Computed values

TASK run on near-interface V_O–N complex for SiO2 on polar-face 4H-SiC, a-SiO2, 0.9 Å from interface 1 with the Si-terminated (0001) face of 4H-SiC (remark: one site in one model; the same calculation in HSE06 missed its lab check) finished: trap energy E_T − E_V for the 0/-1 transition, with E_V of 4H-SiC = 0.61 eV